| compound | system | method | remark | result |
|---|---|---|---|---|
| H3SiO4(1−) (solvent: water) | singlet, protonated at O ×3; ligand, in any protonation state: silicate | ωB97M-V/SMD//B3LYP-D4 with 12 explicit outer waters | - | mean total intrinsic atomic orbital (IAO) charge of the outer-shell waters -0.26 e |
| the aqueous cleavage of the Ga-As bond of Ga(OH)2(H2O)-AsH2 (a cluster model of GaAs) by OH⁻ | 6 further explicit waters, etchant at 1 mol/L, hydrolysis | PBE0-D3(BJ)/SMD//B3LYP-D4 | this method missed its lab check; includes the metal's uptake of water; the metal may hold too few waters | relative Gibbs energy of the pre-reactive complex (25 °C, separated reactants as zero) -57.9 kJ mol⁻¹; Gibbs energy of the intermediate relative to the separated reactants (with the bond broken and no new group other than water on the metal, 25 °C) 17.0 kJ/mol; relative Gibbs energy of TS2 (hydrogen transfer, 25 °C, separated reactants as zero) 16.2 kJ mol⁻¹; relative Gibbs energy of the post-reaction complex (25 °C, separated reactants as zero) -40.8 kJ mol⁻¹ |